atomic O adsorbed on hydroxylated hexagonal La2O3(0001), with 10.0 OH per nm², coverage of 0.83 nm⁻² / r2SCAN+rVV10 (remark: not checked against measurements; one of several forms of this termination; the surface is metastable, as it has a lower form; a bond of the surface opens) / binding energy to the surface (negative if bound) -1.60 eV / E$_{ads}$ (vs. ½ O$_2$) 1.23 eV